Computed values

Compound & Symmetry & Theory & Result \\
\hline
Ta$_6$MoPt & No. 139 & r2SCAN & V$_{zz}$(Mo) -17.3 ×10²¹ V/m²; η$_Q$(Mo) 0.00; magnitude of e²qQ/h at the Mo site 9.19 MHz; highest-frequency Mo NQR line 2.76 MHz \\
Ba$_2$Cu$_3$P$_4$ & No. 72 & r2SCAN & V$_{zz}$(Ba) -3.84 ×10²¹ V/m²; η$_Q$(Ba) 0.51; magnitude of e²qQ/h at the Ba site 21.9 MHz; highest-frequency Ba NQR line 11.4 MHz \\
C₃H₁₀BaNO₉P₃ & P1̄, #2 & r²SCAN+rVV10 & V$_{zz}$(Ba) 7.12 ×10²¹ V/m²; η$_Q$(Ba) 0.61; magnitude of e²qQ/h at the Ba site 40.6 MHz; highest-frequency Ba NQR line 21.5 MHz; V$_{zz}$(N) -1.98 ×10²¹ V/m²; η$_Q$(N) 0.16 \\
AgBiTe$_2$ & No. 166 & r²SCAN+rVV10 & V$_{zz}$(Ag) 0.64 ×10²¹ V/m²; η$_Q$(Ag) 0.00; V$_{zz}$(Bi) 0.15 ×10²¹ V/m²; η$_Q$(Bi) 0.00; magnitude of e²qQ/h at the Bi site 1.54 MHz; highest-frequency Bi NQR line 0.256 MHz \\
Gd$_4$MgRh & No. 216 & r2SCAN & V$_{zz}$(Mg) 0.40 ×10²¹ V/m²; η$_Q$(Mg) 0.09; magnitude of e²qQ/h at the Mg site 1.92 MHz; highest-frequency Mg NQR line 0.575 MHz; V$_{zz}$(Rh) 10.4 ×10²¹ V/m²; η$_Q$(Rh) 0.07 \\
Gd3CuSnS7 & P63 & r2SCAN & V$_{zz}$(Gd) -10.5 ×10²¹ V/m²; η$_Q$(Gd) 0.36; magnitude of e²qQ/h at the Gd site 322 MHz; highest-frequency Gd NQR line 164 MHz; V$_{zz}$(Cu) 9.23 ×10²¹ V/m²; η$_Q$(Cu) 0.00 \\
Ti$_6$C$_2$N & No. 136 & r2SCAN & V$_{zz}$(C) 0.56 ×10²¹ V/m²; η$_Q$(C) 0.10; V$_{zz}$(N) -0.47 ×10²¹ V/m²; η$_Q$(N) 0.84; magnitude of e²qQ/h at the N site 0.234 MHz; highest-frequency N NQR line 0.225 MHz \\
Rh3In & I4/mmm & r2SCAN & V$_{zz}$(In) -1.09 ×10²¹ V/m²; η$_Q$(In) 0.00; magnitude of e²qQ/h at the In site 20.3 MHz; highest-frequency In NQR line 3.39 MHz \\
Zr2At5Cl & Amm2 & r²SCAN+rVV10 & V$_{zz}$(Zr) -11.6 ×10²¹ V/m²; η$_Q$(Zr) 0.07; magnitude of e²qQ/h at the Zr site 49.2 MHz; highest-frequency Zr NQR line 14.8 MHz; V$_{zz}$(Cl) -3.90 ×10²¹ V/m²; η$_Q$(Cl) 0.33 \\
WC-type VN & No. 187 & r2SCAN & V$_{zz}$(V) -0.78 ×10²¹ V/m²; η$_Q$(V) 0.00; magnitude of e²qQ/h at the V site 0.978 MHz; highest-frequency V NQR line 0.210 MHz; V$_{zz}$(N) -0.14 ×10²¹ V/m²; η$_Q$(N) 0.00 \\
YPt$_5$Al & No. 123 & r2SCAN & V$_{zz}$(Y) -2.09 ×10²¹ V/m²; η$_Q$(Y) 0.00; V$_{zz}$(Al) 0.09 ×10²¹ V/m²; η$_Q$(Al) 0.00; magnitude of e²qQ/h at the Al site 0.318 MHz; highest-frequency Al NQR line 0.096 MHz \\
Mg$_2$Pt$_4$CuSi$_3$ & No. 115 & r2SCAN & V$_{zz}$(Mg) 2.36 ×10²¹ V/m²; η$_Q$(Mg) 0.13; magnitude of e²qQ/h at the Mg site 11.4 MHz; highest-frequency Mg NQR line 3.40 MHz; V$_{zz}$(Cu) -2.64 ×10²¹ V/m²; η$_Q$(Cu) 0.00 \\
Zr$_2$WMn$_3$ & No. 166 & r2SCAN & V$_{zz}$(Zr) 1.19 ×10²¹ V/m²; η$_Q$(Zr) 0.00; magnitude of e²qQ/h at the Zr site 5.06 MHz; highest-frequency Zr NQR line 1.52 MHz; V$_{zz}$(W) 6.68 ×10²¹ V/m²; η$_Q$(W) 0.00 \\
ScCo2Ga3 & Cmcm & r2SCAN & V$_{zz}$(Sc) -3.31 ×10²¹ V/m²; η$_Q$(Sc) 0.89; magnitude of e²qQ/h at the Sc site 17.6 MHz; highest-frequency Sc NQR line 3.45 MHz; V$_{zz}$(Co) 2.31 ×10²¹ V/m²; η$_Q$(Co) 0.47 \\
Sr$_3$Pd$_2$Sn$_4$ & No. 12 & r2SCAN & V$_{zz}$(Pd) 13.9 ×10²¹ V/m²; η$_Q$(Pd) 0.23; magnitude of e²qQ/h at the Pd site 222 MHz; highest-frequency Pd NQR line 65.8 MHz \\
RhIrAsO$_6$ & No. 163 & r2SCAN & V$_{zz}$(O) -13.8 ×10²¹ V/m²; η$_Q$(O) 0.35; magnitude of e²qQ/h at the O site 8.54 MHz; highest-frequency O NQR line 2.50 MHz \\
Rb$_2$YIO$_6$ & No. 166 & r2SCAN & V$_{zz}$(Y) -0.67 ×10²¹ V/m²; η$_Q$(Y) 0.00 \\
Tb$_3$GaO$_6$ & No. 36 & r2SCAN & V$_{zz}$(Ga) -4.57 ×10²¹ V/m²; η$_Q$(Ga) 0.28; magnitude of e²qQ/h at the Ga site 18.9 MHz; highest-frequency Ga NQR line 9.56 MHz \\
Ca$_5$Au$_6$Zn & No. 71 & r2SCAN & V$_{zz}$(Zn) -1.67 ×10²¹ V/m²; η$_Q$(Zn) 0.17; magnitude of e²qQ/h at the Zn site 4.93 MHz; highest-frequency Zn NQR line 1.47 MHz \\
La$_3$Fe$_4$Si$_4$ & No. 217 & r2SCAN & V$_{zz}$(Si) -2.74 ×10²¹ V/m²; η$_Q$(Si) 0.00 \\
K4SnSb2F14 & P-1 & r2SCAN & V$_{zz}$(Sn) -1.39 ×10²¹ V/m²; η$_Q$(Sn) 0.53; V$_{zz}$(Sb) -33.8 ×10²¹ V/m²; η$_Q$(Sb) 0.34; magnitude of e²qQ/h at the Sb site 444 MHz; highest-frequency Sb NQR line 130 MHz \\
Ti$_3$CrMn$_4$ & No. 123 & r2SCAN & V$_{zz}$(Cr) -1.55 ×10²¹ V/m²; η$_Q$(Cr) 0.00; magnitude of e²qQ/h at the Cr site 5.63 MHz; highest-frequency Cr NQR line 2.82 MHz \\
La$_2$NiC$_4$ & No. 72 & r2SCAN & V$_{zz}$(La) -2.81 ×10²¹ V/m²; η$_Q$(La) 0.74; magnitude of e²qQ/h at the La site 14.0 MHz; highest-frequency La NQR line 2.82 MHz; V$_{zz}$(Ni) -0.87 ×10²¹ V/m²; η$_Q$(Ni) 0.62 \\
Ca$_4$Al$_2$Sn$_5$ & No. 10 & r2SCAN & V$_{zz}$(Al) -2.06 ×10²¹ V/m²; η$_Q$(Al) 0.70; magnitude of e²qQ/h at the Al site 7.30 MHz; highest-frequency Al NQR line 2.03 MHz \\